a-HfO₂ (6.7 F/nm²), surface O atom (bonded to 3 Hf, and to C of the adsorbate; 3.0 Å below the adsorbate-free surface's top heavy atom) beside intact adsorbed hexafluoroacetylacetone (enol), coverage 0.84 per nm² by r2SCAN+rVV10 (remark: one small patch, and a learned potential made the glass; the surface is metastable, as it has a lower form; a bond of the surface opens) => d_min(O–Hf) 2.18 Å, largest bonded O–Hf distance 2.75 Å, O–C bond length to the adsorbate 1.45 Å